First-principles data

Ti2MnGa (P4/mmm, No. 123)
functional: DFT-r2SCAN
K0: 103 GPa

RhPd2AgIn4 (R-3m, No. 166)
functional: DFT-r2SCAN
K0: 123 GPa

RbCrP2Se5S2 (C2, No. 5)
functional: r2SCAN+rVV10
K0: 22 GPa

Tm2Cu2In (P4/mbm, No. 127)
functional: DFT-r2SCAN
K0: 83 GPa

La7NiRh4 (Cm, No. 8)
functional: DFT-r2SCAN
K0: 56 GPa

Rb2MnBr4 (I4/mmm, No. 139)
functional: r2SCAN+U+rVV10
K0: 21 GPa

MnCrSb2O8 (Cmmm)
functional: r2SCAN+U
K0: 199 GPa

ZrRu3B2 (P6/mmm, No. 191)
functional: DFT-r2SCAN
K0: 267 GPa

Ru2CuAl3 (Cmmm, No. 65)
functional: DFT-r2SCAN
K0: 190 GPa

NpPt (Cmcm)
functional: DFT-r2SCAN
K0: 105 GPa

La2PdP2 (P63/mmc, No. 194)
functional: DFT-r2SCAN
K0: 94 GPa

AlHf3N2 (P63/mmc, No. 194)
functional: DFT-r2SCAN
K0: 193 GPa

GaZr5S8 (C2/m, No. 12)
functional: DFT-r2SCAN
K0: 54 GPa

Fe7Sb10O18Cl8 (P-1, No. 2)
functional: r2SCAN+U+rVV10
K0: 35 GPa

Pd4Pt3Ga (C2/m, No. 12)
functional: DFT-r2SCAN
K0: 213 GPa

Ti5S8 (Pm)
functional: r2SCAN+rVV10
K0: 54 GPa